DFT results

Crystal; Space group; Method; Linear spin-splitting coefficient at the conduction band minimum (HSE06) [eV Å]; Rashba character of the spin texture around the conduction band minimum in HSE06 [%]; Single-axis share of the spin texture at the conduction band minimum in HSE06 [%]; HSE06-calculated overall uniaxial share of spin polarisation at the conduction band edge [%]; Valley splitting at the valence band maximum (HSE06) [meV]; Difference between the minimum direct gap and the fundamental gap (HSE06+SOC) [eV]
Be2SnSiAs4; I-4; HSE06 with spin-orbit coupling; 0.09; 0.00; 50; 50; 0.000; 0.38